Computed values

* alpha-NiS (P63/mmc), (10-10) surface, 8.8 Å film: vdW-DF-C09 density of states within about 0.2 eV of the Fermi energy 0.741 states/eV per atom